Calculated properties

Formula  Space group  System  Theory  Remark  Result
Mo2N  I41/amd  single gold impurity atom  DFT (r2SCAN)  it replaces Mo; with a chemical potential of 0.0 eV for the replaced atom  enthalpy of dissolution of the solute from its elemental form 1.92 eV
YAl3N4  Cm  N on Al's site, site 2a at 0.75 0 0.41  r2SCAN with HSE06 band edges  further charges may be stable  300 K emission peak width (FWHM) for capture of a VBM hole by the -1 charge state 0.64 eV
D022 TaPd3  I4/mmm  (101) surface, ending in half a plane of Pd over Pd and Ta  DFT (r2SCAN)  -  work function Φ 4.54 eV
Ca2ZrO4  Pbam  F incorporated on the O sublattice, 4h position, fractional coordinates 0.14, 0.81, 0.5  r2SCAN with HSE06 band edges  further charges may be stable  zero-phonon line (ZPL) for hole capture at q = 0 4.83 eV; Franck–Condon shift for hole capture at charge 0 1.03 eV; average phonon energy ⟨ħω⟩ for hole trapping at a defect of charge 0 65 meV; Huang–Rhys factor S (lower bound, hole capture, q = 0) 15.8; ΔE_b (classical, nonradiative hole capture, q = 0) 3.52 eV; emission peak energy for radiative hole capture in charge state 0 3.80 eV
Cu2AlBS4  I-4  Cu vacancy defect, 2c site at fractional coordinates (0, 0.5, 0.25), growth optimized for forming this defect  r2SCAN with HSE06 band edges  -  formation energy at the VBM for charge state 0 0.99 eV; formation energy at the VBM for charge state -1 1.18 eV
SrSiN2  P21/c  N vacancy defect, 4e site (0.29, 0.09, 0.92)  r2SCAN with HSE06 band edges  -  N_unpaired (q = +3) 0.00; N_unpaired (q = +2) 1; N_unpaired (q = +1) 0.00; N_unpaired (q = 0) 1; N_unpaired (q = -1) 0.00
ErCd3  Cmcm  single manganese impurity atom  DFT (r2SCAN)  it replaces Cd; with a chemical potential of -0.17 eV for the replaced atom  enthalpy of dissolution of the solute from its elemental form 0.49 eV
Ba2V2O7  P-1  (001) surface, ending in O over BaO3, from the bulk band edges  DFT (r2SCAN)  -  ionization potential (IP) 6.47 eV
K3Au3Sb2  R-3m  Co on Au's site, in the growth that favours it most  r2SCAN+rVV10 with HSE06 band edges  -  formation energy at the VBM for charge state +1 0.56 eV; formation energy at the VBM for charge state 0 0.90 eV; formation energy at the VBM for charge state -1 2.81 eV
LaCoGe2  Cmcm  (001) face, top layer LaCoGe2, then LaCoGe2  DFT (r2SCAN)  -  shift of the outer Co atoms toward the vacuum, relative to the slab midplane -0.01 Å; shift of the outer La atoms toward the vacuum, relative to the slab midplane -0.04 Å
LaTaO4  C2/c  (010) face, top layer 2 O, then La  DFT (r2SCAN)  -  shift of the outer O atoms toward the vacuum, relative to the slab midplane -0.04 Å
Sr3Ga3Ge2NbO14  P321  (10-10) surface, ending in O over Sr, from the bulk band edges  DFT (r2SCAN)  -  ionization potential (IP) 7.33 eV